DFT results

the RPA on two polymorphs run on wurtzite MgTe finished: RPA correction to ΔE relative to the starting polymorph = 0.0 meV/atom, ΔE_RPA relative to the initial structure = 0.0 meV/atom, reduction in the energy above the starting structure due to the RPA correction = 0.0 meV/atom